Compound  Symmetry  Case  Theory  Calculated minimum direct band gap [eV]
RbPtO6I  P312  lattice fixed to that of KPtO6I  TPSSh  3.206